Formula & Space group & Functional & Heat of formation [eV atom⁻¹] \\
\hline
Ti₄MoN₅ & P6̄m2 & PBEsol & -1.46 \\